r²SCAN predicts that AlWTiC (P$\bar{6}$m2, #187) (uniaxial strain ∥ [1$\bar{1}$00]: -0.5%) has a unit cell dimension a of 2.999 Å, a c of 13.66 Å, a mass density of 8.425 g/cm^3, a ⟨d$_{NN}$⟩ of 2.276 Å, a shortest center-to-vertex distance in the W coordination polyhedron of 2.123 Å and a longest W bond length in the first coordination shell of 2.126 Å.
r2SCAN+D3(BJ) predicts that alpha-SnO (P4/nmm, #129) (uniaxial strain ∥ [110]: +1.2%) has a unit cell dimension a of 3.818 Å, a c of 4.766 Å, a mass density of 6.440 g/cm^3, a ⟨d$_{NN}$⟩ of 2.222 Å, a shortest center-to-vertex distance in the O coordination polyhedron of 2.222 Å and a longest O bond length in the first coordination shell of 2.222 Å. Measurements on unstrained SnO (tetragonal, P4/nmm) find a = 3.77 Å and a density of 6.446 g/cm³ (273 K).
HSE06 predicts that SnZn$_{2}$GeN$_{4}$ (Pmn2$_{1}$, #31) (+2.25% (010) biaxial strain) has a unit cell dimension a of 6.630 Å, a unit-cell parameter b of 5.633 Å, a c of 5.453 Å, a mass density of 6.168 g/cm^3, a ⟨d$_{NN}$⟩ of 1.943 Å and a shortest center-to-vertex distance in the Zn coordination polyhedron of 2.044 Å.
r²SCAN predicts that ZrNbC2 (P-6m2) (at 5 GPa) has a unit cell dimension a of 3.203 Å, a c of 5.327 Å, a mass density of 7.303 g/cm^3 and a ⟨d$_{NN}$⟩ of 2.259 Å.